Calculations on AgBiSeS (P63mc) with DFT (r2SCAN) yield a refractive indices for light polarised (across c) of 3.805 and a refractive indices for light polarised (along c) of 3.051.
With DFT (r2SCAN), we obtain for CaTiGe2O7 (C2) a refractive indices for light polarised (at θ = 39° from z and φ = 180° from x) of 1.954, a refractive indices for light polarised (along b) of 1.964 and a refractive indices for light polarised (at θ = 51° from z and φ = 0° from x) of 2.001.